crystal	space group	system	functional	remark	result
ordered W0.5Mo0.5S2	Pm	+1.5% (001) biaxial strain	GFN1-xTB (tight binding)	-	orientationally averaged effective hole mass (harmonic average) 0.732 mₑ; E_strain 5.036 meV per atom; avg. in-plane stress (+ = tension) 3.049 GPa
GaInPSb	R3m	-	DFT (PBEsol)	without LO-TO splitting	highest-frequency Γ mode without LO–TO splitting 330 cm⁻¹
AlB7As8	Fmm2	-	PBE+D3(BJ)	-	formation energy from the elements 0.51 eV atom⁻¹
LaAgSeTe	R3m	at a pressure of 2 GPa	PBE+D3(BJ)	doubtful: the cells may differ in a second way, such as a distortion that only some of them made, so their differences needn't come from the stated change	V/N 26.8 A^3/atom